DFT results

crystal, space group, method, static index of refraction (electronic only), clamped-ion dielectric permittivity ε(∞), index of refraction n for 589 nm light, Δn (long-wavelength limit), birefringence (λ = 589 nm), direct absorption edge (α = 1 μm⁻¹) [eV]
In5AtBr4, C2/m, r2SCAN+rVV10 shifted to the HSE06 gap, 2.83, 7.98, 3.49, 0.158, 0.410, 1.37
Fr2SiP2, "Ibam, #72", r2SCAN+rVV10 shifted to the HSE06 gap, 2.44, 5.95, 2.71, 0.236, 0.310, 2.35